First-principles data

compound  symmetry  functional  mass per unit volume [g cm⁻³]  decomposition energy (negative if stable) [meV/atom]
NiIn3O6  R3  r2SCAN+U  7.01  93